Calculated properties

Compound; Symmetry; Case; Functional; Remark; Result
KP2SbSe6; #4; -; r2SCAN+rVV10; -; "max. thickness-shear k² 4.6 %; largest thin-film transverse piezoelectric coefficient e31,f 0.64 C m⁻²; (e31,f²/ε)_max 1.4 GPa"
LuSc2Te3; P63/mmc; -; r2SCAN, for the best-conducting or the mean polarisation; -; energy of the first plasmon for the polarisation of highest conductivity or averaged over polarisations 16.86 eV
H4RhTi3; #123; -; a learned potential, harmonic, on a structure that the potential relaxed and DFT didn't; -; "lowest Γ-point optical phonon frequency from a machine-learned potential (negative if imaginary) 129 cm⁻¹; highest Γ-point phonon frequency without LO-TO splitting (machine-learning potential) 1393 cm⁻¹; lowest vibrational wavenumber among modes that double the unit cell (machine-learned force field, negative when imaginary) 57 cm⁻¹; imaginary soft-mode frequency from an ML potential (most negative value, 0 if none) 0 cm⁻¹; upper limit of the phonon spectrum predicted by an ML potential 1416 cm⁻¹; first moment of the normalised phonon DOS from a machine-learned potential 747 cm⁻¹"
La3NiPd4; P-6; -; DFT-r2SCAN; -; enthalpy of formation -0.7 eV per atom
In3Sc2Y3; #193; -; DFT-r2SCAN; -; "maximum local magnetic moment 0.08 μB; μ_0M 0.05 T; magnitude of the spin polarisation P at the Fermi energy 39 %; ferromagnetic stabilization energy relative to the lowest competing magnetic order 5 meV per magnetic atom"
Li2PtH6; Fm-3m; -; r2SCAN+rVV10; -; "density 4.87 g/cm^3; formation energy with respect to competing phases -56 meV atom⁻¹; cohesion energy 3.02 eV per atom"
AlCNS2; #11; -; DFT (LDA); -; density 2.37 g/cm^3
La3TlC; Pm-3m; -; r2SCANh; -; magnetic moment 0.0 μB/atom
Pb2GeF6; P31m; -; DFT-r2SCAN; -; cell volume per atom 16 Å³ per atom
Na2BeGeO4; I-4; -; DFT-r2SCAN; -; computed smallest valence-to-conduction band separation at the same k-point 4.76 eV
ScZr; #221; -; DFT-r2SCAN; the magnetic order is undecided; "maximum local magnetic moment 0.37 μB; μ_0M 0.00 T; magnitude of the spin polarisation P at the Fermi energy 0.0 %; ferromagnetic stabilization energy relative to the lowest competing magnetic order -2.7 meV per magnetic atom"
CoLi2O4Rh; #166; spin polarisation off; r2SCAN+rVV10; -; cell volume per atom 9 Å³ per atom